{"compound": "PbV5", "space_group": "#65", "method": "hybrid DFT (HSE06)", "formation energy [eV per atom]": 0.07}
{"compound": "NTaW", "space_group": "#157", "method": "DFT (r2SCAN)", "formation energy [eV per atom]": -0.55}
{"compound": "V2B", "space_group": "I4/mcm", "method": "DFT (LDA)", "formation energy [eV per atom]": -0.61}
{"compound": "CuGa2Rh4Y", "space_group": "#123", "method": "DFT-PBEsol", "formation energy [eV per atom]": -0.60}
{"compound": "ordered Cd0.5Zn0.5Se0.25Te0.75", "space_group": "#160", "method": "PET-OMAD-S (machine-learned potential)", "formation energy [eV per atom]": -0.42}
{"compound": "GaRh3", "space_group": "#221", "method": "vdW-DF2", "formation energy [eV per atom]": -0.15}
{"compound": "AgCu4Nb", "space_group": "#216", "method": "SevenNet-0 (machine-learned potential)", "formation energy [eV per atom]": 0.07}
{"compound": "CrTa2V3", "space_group": "#166", "method": "DFT (r2SCAN)", "formation energy [eV per atom]": -0.14}
{"compound": "AsGaHRb", "space_group": "#156", "method": "PET-OMat-S (machine-learned potential)", "formation energy [eV per atom]": -0.37}
{"compound": "S3SeSnTi", "space_group": "#12", "method": "DFT-PBEsol", "formation energy [eV per atom]": -0.79}
{"compound": "I6In2LaRb", "space_group": "#146", "method": "PET-MAD-S 1.6 (machine-learned potential)", "formation energy [eV per atom]": -1.38}
{"compound": "InRbS4Y2", "space_group": "#187", "method": "BEEF-vdW", "formation energy [eV per atom]": -1.75}